bare CoSi2(111), ending in a Si-Co-Si trilayer, ordered monolayer of the amine C10H6F17N (R-NH2 → RNH2*, R = 1H,1H,2H,2H-perfluorodecyl), packing density 2.34 molecules/nm², 2 per supercell
functional: rev-vdW-DF2
tail gauche bond count: 0 per cell
mean count of surface attachment bonds: 1 per molecule
bond length ⟨r(N_mol–Si_surf)⟩: 2.01 Å

pristine (010) surface of β-Ga$_{2}$O$_{3}$, ordered monolayer of the carboxylic acid C9H18O2 (R-COOH → RCOO* + H*, R = octyl, H* on a surface anion), packing density 4.37 molecules/nm², 3 per supercell
functional: rev-vdW-DF2
tail gauche bond count: 0 per cell
mean count of surface attachment bonds: 2 per molecule
bond length ⟨r(O_mol–Ga_surf)⟩: 2.06 Å

clean rutile GeO$_{2}$ (110) surface, ordered monolayer of the sulfonic acid C12H26O3S (R-SO3H → RSO3* + H*, R = dodecyl, H* on a surface anion), packing density 2.8 molecules/nm², 1 per supercell
functional: rev-vdW-DF2
remark: sensitive to the slab's thickness
tail gauche bond count: 0 per cell
mean count of surface attachment bonds: 2 per molecule
bond length ⟨r(O_mol–Ge_surf)⟩: 2.03 Å

unfunctionalized NiAl(110), ordered monolayer of the sulfonic acid C18H38O3S (R-SO3H → RSO3* + ½ H2, R = octadecyl), packing density 4.33 molecules/nm², 1 per supercell
functional: rev-vdW-DF2
tail gauche bond count: 0 per cell
mean count of surface attachment bonds: 2 per molecule
bond length ⟨r(O_mol–Al_surf)⟩: 1.92 Å